Computed values

With hybrid DFT (HSE06), we obtain for the Al(Si)–F(i) complex in 4H-SiC (4H polytype, charge -1, spin 1/2, on the hexagonal site of Si, about C1 symmetry, nucleus: Al with 1 F at 1.77 Å and 3 C at 1.94 to 1.99 Å, part of the defect, 2.44 Å from the atom with the most spin) (remark: this charge is never the stable one; the isotropic part lacks core polarization) an isotropic hyperfine parameter a for ²⁷Al of -16.4 MHz and a ²⁷Al dipolar hyperfine coupling b (A∥ = a_iso + 2b) of 6.57 MHz.

With HSE06 (partly with r2SCAN force constants) + T-matrix and Boltzmann transport, we obtain for Pb(Zn) in ZnInGaO4 [R3m] (ordered model, charge +2, no free-carrier scattering, 1e20 defects/cm³, 300 K, relaxation-time approximation) (remark: the same calculation in r2SCAN missed its lab check on dopants that give free carriers; the defect's scattering is probably a little low; the real, disordered material conducts heat much less well) a phonon frequency f_50 at 50% of the accumulated κph of 1.3 THz and a mean free path below which phonons carry 50% of the heat of 200 nm.

Calculations on the band of the antisymmetric Si-O stretch of O bonded to two Si (one mode per cell) at the reacting site before the step O-SiMe3* + HfCl4 → O-HfCl3* + SiMe3Cl (earlier: SiMe3(NMe2) binds at O-H and loses NMe2 as HNMe2) on alpha-cristobalite SiO2 (101) surface carrying 4.9 × 10¹⁴ single silanols/cm² (1.6 nm² cell) with DFT (PBEsol) (remark: not checked against measurements; rough, from few k-points) yield an infrared band strength per cell, summed over the two in-plane axes of 12 km/mol.

Calculations on an O atom (bonded to 4 In; 2.82 Å from the defect) at an O vacancy with two H 2.1 and 4.1 Å away (charge +2; as one H on metal and a hydroxyl; the missing O was bonded to 1 In and 2 Ga; the metals nearest to the vacant site are Ga at 2.4 Å, In at 2.5 Å, Ga at 2.6 Å, In at 3.2 Å and In at 3.3 Å) in In-Ga-Zn oxide (amorphous, 3:2:1 metal atomic ratio) with HSE06 on r2SCAN geometries (remark: such values missed their lab check; a learned potential made the glass) yield a ¹⁷O NMR quadrupolar coupling parameter C_Q of 3.25 MHz.

With harmonic transition-state theory on optB88-vdW//rev-vdW-DF2, we obtain for the reaction Co(tmeda)Cl2* → Co(CH3N(CH2)CH2CH2N(CH3)CH3)Cl2* + H* on Co/Si-terminated CoSi(100) precovered with 14.1 Si per nm² (1.56 nm² cell, tmeda: tetramethylethylenediamine) (remark: the same calculation in rev-vdW-DF2 missed its lab check on clean surfaces' barriers; the surface itself rearranges; an adsorbed state may be short-lived; may be too fast, as any rise to the separated fragments isn't counted) a log10 of the forward rate constant in s⁻¹ at 200 °C of -1.4, a log10 of the forward rate constant in s⁻¹ at 300 °C of 1.4 and a log10 of the forward rate constant in s⁻¹ at 400 °C of 3.3.

With DFT (r2SCAN), we obtain for ZnTe (F-43m) with In on 3.12% of the Zn sites (5.6×10²⁰ cm⁻³) (periodic array of neutral dopants, at the undoped r2SCAN+rVV10 lattice, no spin-orbit coupling) (remark: not checked against measurements; its carriers are neither clearly free nor bound) a theoretical average energy above Ev of the dopant-induced gap band in the majority-spin channel of 1.77 eV, a theoretical E_min − E_VBM for the majority-spin impurity band in the gap of 1.44 eV, a theoretical in-gap impurity band (IB) upper edge for majority spin (VBM = 0) of 1.86 eV, a degree of filling of the spin-majority impurity band in the forbidden gap of 96 %, a projection of the spin-up (majority) in-gap impurity band onto the In atom of 35 % and a weight of the majority-spin in-gap impurity band on the neighbors of In of 47 %.

Calculations on an O atom (bonded to 3 In and 2 Zn; to 2 In and 2 Zn without the defect; 3.89 Å from the defect) at an O vacancy (charge +2; the missing O was bonded to 4 In and 1 Zn; nearest metals In at 2.3 Å, In at 2.3 Å, Zn at 2.4 Å, In at 2.4 Å and In at 2.5 Å) in amorphous In-Zn-O with In:Zn = 2:1 with LAK on r2SCAN geometries (remark: such values missed their lab check; a learned potential made the glass) yield a ¹⁷O NMR quadrupolar coupling parameter C_Q of -1.15 MHz.

Calculations on an O atom (bonded to 2 Ga and 1 Zn; 3.10 Å from the defect) at an O vacancy with one H 3.9 Å away (charge -1; as H on metal; the missing O was bonded to 2 Ga and 1 Zn; the metals nearest to the vacant site are Zn at 1.2 Å, Ga at 1.8 Å, Ga at 2.2 Å, Zn at 3.1 Å and Zn at 3.6 Å) in In-Ga-Zn oxide (amorphous, 1:3:2 metal atomic ratio) with HSE06 on r2SCAN geometries (remark: such values missed their lab check; a learned potential made the glass; metals trap two of the electrons, and in HSE06 such forms are almost never as stable as charge +1; includes a lasting rearrangement of the glass) yield a ¹⁷O NMR quadrupolar coupling parameter C_Q of 4.25 MHz.

Calculations on one F atom replacing one O atom in amorphous Ga-Zn oxide (Ga:Zn atomic ratio 2:1) (at an O site originally bonded to Ga at 1.84 Å, Ga at 1.86 Å, Ga at 1.89 Å) with HISS (remark: a learned potential made the glass; not checked against measurements; one site in one model; a lower form exists) yield a Fermi level, counted upwards from the conduction band minimum, at which the ion takes two electrons and parts into a neutral O vacancy and a distant ion (charge +1) of 0.01 eV.

Calculations on the gas-phase dissociative ionization e⁻ + NbO(OH)(OiPr)2 → NbO(OH)(OiPr) + OiPr⁺ (rearranged) + 2 e⁻ with r2SCAN-D4//ωB97X-D3(BJ) (remark: not checked against measurements) yield a 0 K thermochemical threshold energy of 10.31 eV.

Calculations on TaAl3 [I4/mmm] (D022 structure, in tension along [111], other stresses relaxed) with DFT (r2SCAN) (remark: past the first instability in r2SCAN) yield a strain energy at 15% tensile strain of 205.2 meV per atom, a strain energy at 17.5% tensile strain of 256.8 meV per atom, a strain energy at 20% tensile strain of 308.4 meV per atom, a strain energy at 22.5% tensile strain of 360.4 meV per atom, a strain energy at 25% tensile strain of 412.6 meV per atom and a strain energy at 27.5% tensile strain of 464.0 meV per atom.

With r2SCAN on HSE06 geometries, we obtain for the Va(Ge)–H(i) complex in diamond-cubic Ge [Fd-3m] (at the measured lattice, charge -2, spin 1/2, about Cs symmetry, nucleus: Ge with 4 Ge at 2.45 to 2.46 Å, 4.27 Å from the atom with the most spin, mean of 2 alike) (remark: probably depends on the cell's size; sensitive to the k-mesh; the isotropic part lacks core polarization) a ⁷³Ge Fermi contact hyperfine interaction of -4.46 MHz and a ⁷³Ge axial hyperfine parameter b (defined by A∥ = a + 2b) of -1.23 MHz.

Calculations on an intermediate of the gas-phase protolysis MoCp2Cl2 + N2H4 → Mo(NH2NH)Cp2Cl + HCl (singlet, whose only reacting bonds are the old H-N and the new Mo-N) with PBE0-D3(BJ)//ωB97X-D3(BJ) (remark: not checked against measurements) yield an enthalpy relative to the separated reactants at 298 K of -39.0 kJ/mol.

With hybrid DFT (HSE06), we obtain for the N(O)–Va(Al) complex in theta-Al2O3 (charge -1, spin 1/2, on the Al site with 4 O at a mean 1.77 Å and the O site with 3 Al at a mean 1.79 Å, about C1 symmetry, nucleus: N with 1 O at 1.35 Å and 2 Al at 1.89 to 2.02 Å, part of the defect and with the most spin) (remark: this charge is never the stable one) an isotropic ¹⁴N hfcc of 22.0 MHz, a ¹⁴N anisotropic hyperfine constant b (A∥ = a + 2b) of 31.0 MHz, a ¹⁴N nuclear quadrupole coupling constant of -5.79 MHz, a ηQ of 0.72, an integrated spin magnetization in the atom's Voronoi volume of 0.589 electrons and an atomic s spin population ρs (PAW sphere) of 0.015 electrons.

With DFT (r2SCAN), we obtain for a Zn atom (bonded to 5 O; to 4 O without the defect; 2.80 Å from the defect) at interstitial H (charge -1; as a hydroxyl; nearest metals Zn at 2.5 Å, Zn at 2.6 Å, In at 2.7 Å, In at 2.7 Å and In at 2.8 Å) in amorphous In-Zn oxide (In:Zn = 5:1) (remark: not checked against measurements; a learned potential made the glass; it may ionize in a larger cell; metals trap two of the electrons, and in HSE06 such forms are almost never as stable as charge +1; without the cell's charged background, about 0.2 eV higher per unit of positive charge; with the core hole its sign may differ) a Zn 1s binding energy shift in the initial-state approximation, relative to the Zn mean in the pristine film of -0.23 eV and an initial-state zinc 1s core-electron binding energy minus that of the same atom without the defect of -0.11 eV.

With hybrid DFT (HSE06), we obtain for near-interfacial V_O in an amorphous La2O3/HfO2 bilayer, both layers amorphous (0.4 Å into the amorphous La2O3 from interface 2, at a site bonded to 1 Hf + 3 La) (remark: one site in one model) a net spin magnetic moment in charge state 0 of 0.00 μ_B and a shortest Hf-La internuclear distance across the vacancy with the defect in charge state 0 of 3.49 Å.